Crystal; Symmetry; Case; Theory; Remark; Result
GaBP2; R3m; +3% biaxial strain in the (0001) plane, other dimensions held; HSE; -; computed smallest direct gap 1.791 eV
Cu3Al; P63/mmc; -; vdW-DF3-opt2; -; density of states within about 0.2 eV of the Fermi level 0.316 states/eV per atom
SnGe3Si6; Imm2; -3% biaxial strain in the (100) plane; PET-MAD-S 1.6 (machine-learned potential); -; "energy relative to the unstrained cell 20.17 meV/atom; mean in-plane stress, positive in tension -5.037 GPa"
Ga5As4Sb; I-4m2; -; r²SCAN; -; electron effective mass 0.04 m_e
MnFe2Al3 intermetallic; P4/mmm; P = 8 GPa; GGA-PBEsol; -; magnetic moment 0.52 μB/atom
Zn2Y2Cu2As3P; Cm; -; HSE; -; formation energy -0.86 eV/atom
BAl6Sb3As4; C2/m; -; r²SCAN; without LO-TO splitting; highest zone-center phonon 293 cm-1
SrCaNCl; P63mc; -; DD-PBE0; -; computed band gap 3.93 eV